First-principles data

Task: estimate the transition-state theory on optB88-vdW//r2SCAN+rVV10 (no better than guessing on published processes) result for the initial uptake of bis(ethylbenzene)molybdenum after the inhibitor aniline (100 Pa; a full layer wherever it stays) on bare Mo(110) vs. amorphous Si3N4 (4.3 nm⁻² NH2, 4.3 nm⁻² NH) (precursor pressure at the surface 10 Pa) (remark: r2SCAN+rVV10 missed its lab check on sticking probabilities; first steps on ideal surfaces, not a film's selectivity; one patch of a glass that a learned potential made; the slab has a lower form; this approach missed its lab check on selectivity; uptake on Mo(110) is rough; uptake on Si3N4 is rough).
Answer: log10 of the uptake rate ratio of Mo(110) to Si3N4 at 150 °C -5.3, log10 of the uptake rate ratio of Mo(110) to Si3N4 at 250 °C -4.2 and log10 of the uptake rate ratio of Mo(110) to Si3N4 at 350 °C -3.3